Calculations on cubic Cs₂LiCoC₆N₆ (Fm3̄m, cubic) with rSCAN yield a computed smallest direct gap of 4.751 eV.

Calculations on tetragonal yttrium oxytelluride (I4/mmm, tetragonal) (+2% (110) biaxial strain, out-of-plane dimension fixed) with HSE06+BSE yield a binding energy of the lowest direct exciton of 0.312 eV and an energy of the lowest bright exciton of 2.536 eV.